{"formula": "Ca₅Ge₃O₁₁", "sg": "P1̄, triclinic", "xc": "r2SCAN", "r2SCAN phonon thermal conductivity in the a direction at 300 K from Boltzmann transport theory [W/(m·K)]": 2.27, "component of the lattice thermal conductivity tensor along b at 300 K (DFT-r2SCAN, BTE) [W/(m·K)]": 2.22, "phonon thermal conductivity along the c axis at 300 K from r2SCAN Boltzmann transport calculations [W/(m·K)]": 1.56, "mean free path above which phonons carry half of the heat at 300 K (Boltzmann transport, r²SCAN) [nm]": 11.2, "isotopically pure average lattice thermal conductivity at 300 K (r2SCAN, BTE) [W/(m·K)]": 2.04, "Γ_4ph/Γ_total of heat-carrying phonons at 300 K (r2SCAN, BTE) [%]": 13.3}
{"formula": "Fe₇Al₃", "sg": "C2/m, monoclinic", "xc": "r2SCAN", "mass per unit volume [g/cm3]": 6.38, "decomposition energy (negative if stable) [meV/atom]": 35, "E_coh per atom [eV/atom]": 4.52, "D(EF) [per eV per atom]": 0.41}
{"formula": "Sb₃Te₂Se", "sg": "P3̄m1, trigonal", "xc": "vdW-DF-cx", "magnetization M [μ_B/atom]": 0.00}
{"formula": "Mg₂SnGeN₄", "sg": "Pc, monoclinic", "case": "temperature: 900, bands: hse06, carriers: electrons, doping: 19", "xc": "phonons at Γ and the response to a field (r2SCAN)", "εs (AMSET input)": 9.2, "effective polar optical phonon energy ħω_po [meV]": 86}
{"formula": "Ba₄TiSn₃O₁₂", "sg": "P4/mmm, tetragonal", "xc": "HSE06", "calculated Eg [eV]": 2.82}
{"formula": "TiCoGe", "sg": "P-62m", "xc": "r2SCAN", "magnetization M [μ_B/atom]": 0.00}
{"formula": "Bi17W3O33", "sg": "P1", "xc": "r2SCAN+U", "mass per unit volume [g/cm3]": 9.01, "decomposition energy (negative if stable) [meV/atom]": 53}
{"formula": "Sr₃Ga₃N₅", "sg": "P1̄, triclinic", "case": "wavelength: 470, thickness: 400, diameter: 20, bias: 0.8, gap: HSE06, bands: semilocal", "xc": "AMSET (on r2SCAN's bands)", "μn (photodiode) [cm2/V·s]": 156.2, "mobility μp of holes in the photodiode material [cm2/V·s]": 9.8}